First-principles data

compound	symmetry	theory	average volume per atom [Å³ per atom]
orthorhombic Ru5Ir3	Pmm2	r2SCAN	13.8